Computed values

Task: estimate the PBE0-D3(BJ) result for gaseous ZnEt2(OMe2).
Answer: μ 2.57 D, orbital energy of the HOMO -6.14 eV, theoretical E_LUMO − E_HOMO 5.84 eV, E_ZPVE 551.4 kJ mol⁻¹, standard-state entropy at 298 K 487 J/(mol K) and ω of the strongest IR band (harmonic) 3019 1/cm

Q: What does transition-state theory on rev-vdW-DF2//r2SCAN+rVV10 give for HfCl4 adsorbed on a full inhibitor layer of benzaldehyde (bound by benzaldehyde → C7H5O* + ½ H2; 2.0 per nm²) on bare W(110) (1.48 nm² cell) (remark: not checked against measurements; the inhibitors move aside, over an unknown barrier; with estimated vibrations)?
A: The Arrhenius activation energy Ea,des for desorption of the intact molecule, T = 250 °C is 1.17 eV, the log10 k_des (k_des in s⁻¹) for desorption of the intact molecule at 150 °C is 4.4, the log10 k_des (k_des in s⁻¹) for desorption of the intact molecule at 250 °C is 7.1 and the log10 k_des (k_des in s⁻¹) for desorption of the intact molecule at 350 °C is 8.9.

Task: estimate the B2GP-PLYP-D3(BJ)//ωB97X-D3(BJ) result for gaseous W(N2) (name: (dinitrogen)tungsten) (remark: not checked against measurements; includes a large, rough spin-orbit shift; a ground state's spin is unsure).
Answer: vertical ionization potential 7.01 eV, adiabatic ionization energy (AIE) 6.99 eV and vertical electron affinity EA_v 0.57 eV

Task: estimate the harmonic transition-state theory on r2SCAN+rVV10//rev-vdW-DF2 result for the reaction dmap* → CH3N(CH3)CH2CH(CH2)O* + H* on Al-terminated θ-CuAl2(001) (dmap: 1-dimethylamino-2-propoxide) (remark: the same calculation in rev-vdW-DF2 missed its lab check on barriers).
Answer: lg(k_fwd/s⁻¹) at 200 °C -2.5, lg(k_fwd/s⁻¹) at 300 °C 0.2 and lg(k_fwd/s⁻¹) at 400 °C 2.1

Q: What does LC-ωPBE give for an N dangling bond (backed by two Si) near the interface of Si3N4 on the polar faces of GaN (4.8 Å into the amorphous Si3N4 from interface 2, the N face, (000-1), of GaN against Si3N4, total charge 0, reaction: N• + H2 → N-H + H) (remark: one path at one site in one model; not checked against measurements)?
A: The initial-state energy, EIS, with the lone neutral dangling bond and H₂ in the gas phase as the energy zero is 0.43 eV, the ETS − E(DB⁰) − E(H₂, gas) is 0.60 eV, the final-state energy relative to the isolated neutral dangling bond and gas-phase H₂ is -0.17 eV and the reaction energy referenced to isolated reactants, with the products fully separated is -0.35 eV.

Q: What does PBEsol ΔSCF on r2SCAN+rVV10 geometries give for a C atom (bonded to 3 H and C; one of 3 alike) of gaseous tert-butylamine (tBuNH2) (gas phase, single molecule)?
A: The C 1s core-electron binding energy (CEBE) relative to vacuum after calibration to a single measured line is 290.37 eV and the ΔBE(C 1s) vs. gas-phase CH₄ (reference C bonded to 4 H) is -0.47 eV.

Task: estimate the r2SCAN ΔSCF on r2SCAN+rVV10 geometries result for a C atom (in C8H19N2OW; bonded to N and 3 C; one of 2 alike) of the adsorbed product of the step O-W(NtBu)2(NMe2)* + H2O → O-W(NtBu)2(OH)* + HNMe2 (earlier: W(NtBu)2(NMe2)2 binds at O-H and loses NMe2 as HNMe2) on α-cristobalite SiO2(101) with 4.9 single silanols per nm² (coverage 0.61 per nm²) (remark: its lab check passed, but had no case like this; the product may have lower forms).
Answer: C 1s binding energy (referenced to the vacuum level of the adsorbate-free surface, calibrated to one measured line) 291.15 eV

Task: estimate the RPBE on r2SCAN geometries result for Au on Ta's site in amorphous Ta4N5 (mean over sites) (remark: not checked against measurements; a learned potential made the glass; only 1 site gave a value; sites were chosen for an easy hop of the host's atom).
Answer: migration barrier into a neighboring Ta vacancy 0.84 eV

Task: estimate the scalar-relativistic r2SCAN result for a pair of neutral Si and Mo atoms in vacuum (unrestricted formalism, lowest electronic state obtained).
Answer: Nα − Nβ at R = 0.5 Å 0.00, Nα − Nβ at R = 0.6 Å 0.00, Nα − Nβ at R = 0.7 Å 0.00, Nα − Nβ at R = 0.8 Å 0.00, Nα − Nβ at R = 0.9 Å 0.00 and Nα − Nβ at R = 1 Å 0.00

Task: estimate the PBEsol result for polar o-Hf₀.₅Zr₀.₅O₂ with 6.25% of the cations replaced by La and 1.56% of the O sites left vacant as compensation ((111) thin film under -2% epitaxial strain, equal biaxial, one Hf₁₅Zr₁₅La₂O₆₃ SQS supercell, single-domain, Cartesian 1 along the longest lattice vector of the polar cell, 3 along +P with fluorite as the zero of polarization) (remark: not checked against measurements).
Answer: clamped-film piezoelectric coefficient d33,f along the film normal -6.28 pm/V

Q: What does B2GP-PLYP-D3(BJ)//ωB97X-D3(BJ) give for gaseous Hf(SiH3)Cl3 (name: trichloro(silyl)hafnium) (remark: not checked against measurements)?
A: The vertical ionization potential is 9.66 eV, the adiabatic ionization energy (AIE) is 8.92 eV, the vertical electron affinity EA_v is 0.88 eV, the adiabatic electron affinity Eea is 1.24 eV and the vertical detachment energy of the anion is 1.90 eV.

Task: estimate the r2SCAN result for Ga on Sn's site next to a vacancy of O in rutile SnO2 in P42/mnm (charge +1).
Answer: O Bader charge (mean of 2 atoms, 3.6 Å from defect centre) -1.28 e, Bader effective charge of an individual O atom at a distance of 3.7 Å from the defect center -1.25 e and Bader effective charge of an individual Sn atom at a distance of 5.9 Å from the defect center 2.56 e

Task: estimate the HSE06 result for O on N's site next to a vacancy of N in wurtzite AlN in P63mc (charge -1, spin 1/2, about Cs symmetry, nucleus: N with 4 Al at 1.86 to 1.91 Å, 3.46 Å from the atom with the most spin, mean of 2 alike).
Answer: isotropic ¹⁴N hfcc 23.3 MHz, ¹⁴N anisotropic hyperfine constant b (A∥ = a + 2b) 2.42 MHz, CQ(¹⁴N) 0.21 MHz, ηQ 0.62, Voronoi spin population of the atom 0.055 electrons and local s-channel spin population (PAW-sphere projection) 0.008 electrons

Task: estimate the r2SCAN+rVV10 result for MgCp2 adsorbed on a free sheet of graphene (non-dissociative adsorption, θ = 0.77 nm⁻²).
Answer: minimum nonbonded H(ads)···C(surf) distance 2.84 angstrom

Q: What does r2SCAN+rVV10 give for CH at an selenium site in freestanding monolayer 2H-MoSe₂ (remark: a carrier spreads over the cell; not checked against measurements)?
A: The formation energy when neutral (from graphite, H2 gas and solid Se) is 2.41 eV.

Task: estimate the rev-vdW-DF2 result for the CH₃OH/Ru(101̄1) adsorption system (remark: this method missed its lab check on binding energies).
Answer: harmonic free energy of adsorption at 10 Pa and 200 °C 0.35 eV, harmonic free energy of adsorption at 10 Pa and 300 °C 0.58 eV and harmonic free energy of adsorption at 10 Pa and 400 °C 0.81 eV